Calculated properties

Task: estimate the PET-MAD-S 1.6 (machine-learned potential) result for Na<sub>2</sub>PtF<sub>6</sub> (No. 225).
Answer: shear modulus (Hill average) 5.17 GPa, Young's modulus (Hill average) 14.71 GPa, elastic constant C11 53.29 GPa, elastic constant C12 20.46 GPa, elastic constant C44 1.75 GPa and Poisson's ratio (Hill average) 0.422